First-principles data

We ran r²SCAN+rVV10 on a surface Ir atom (bonded to 9 Ir, and to Cl of the adsorbate; 1.2 Å below the adsorbate-free surface's top heavy atom) beside reacted SiMe3Cl (split into C3H9Si (on O) and Cl (on Ir)) on Ir(111), with a quarter layer of O in fcc hollows (2×2) (coverage 0.98 per nm²) (remark: other products may be lower) and found that its shortest Ir–Ir bond is 2.71 angstrom, its largest bond length d(Ir–Ir) is 2.74 angstrom and its Ir–Cl(ads) bond length is 2.31 angstrom.